| Formula | System | Theory | Remark | Emission bandwidth at 0 K for electron capture by a center of charge +1 [eV] |
|---|---|---|---|---|
| baddeleyite-type HfO$_{2}$ | pair made of a N substitutional on O and interstitial H (N$_{\mathrm{O}}$–H$_{\mathrm{i}}$), on the O site with 3 Hf neighbours at a mean 2.08 Å, net spin 1 μB at charge +1 and 0 μB at charge 0 | HISS | one charge is never the lowest (negative U); such values missed their lab check | 0.60 |